Simulation summary

α-cristobalite SiO2(101) with 4.9 single silanols per nm², band of the torsion of OH bonded to Si (mixed with the bend of OH bonded to Si and Ta; torsion of OH bonded to Ta; the lower in wavenumber of 2 such; 2 modes per cell) at the reacting site before the step Ta-O-H* + HfCl4 → Ta-O-HfCl3* + HCl (earlier: TaCl5 binds at O-H and loses Cl as HCl, then H2O replaces the grafted group's Cl with OH, releasing HCl (four times)), 1.6 nm² cell; rev-vdW-DF2 (remark: such values missed their lab check in r2SCAN+rVV10; less sure, as it couples to atoms that were held); intensity-weighted average harmonic wavenumber: 570 cm-1